Simulation summary

According to DFT (r2SCAN), trigonal CsKZn2P2 [P-3m1, no. 164] has a volume per atom of 26.1 Å³/atom.

At the DFT (r2SCAN) level, monoclinic Pt2Cu3Au3 [P2/m, no. 10] shows an a of 4.686 Å, a b-axis length of 2.784 Å, a cell parameter along the c axis of 9.244 Å, a crystal density of 16.26 g/cm3, a mean nearest-neighbour distance of 2.668 Å and a conventional unit cell angle β of 97.10 degrees.

According to PET-OMAD-S (machine-learned potential), rhombohedral Nb3WS6 [R3, no. 146] (remark: without LO-TO splitting) has a highest Γ-point phonon frequency of 443 cm-1.

At the HSEsol level, Hf2NbGa2 [P4/mbm] (on the lattice of Ta2NbGa2) shows an electronic DOS in a window of about ±0.2 eV centered on the Fermi energy of 0.575 states/eV per atom.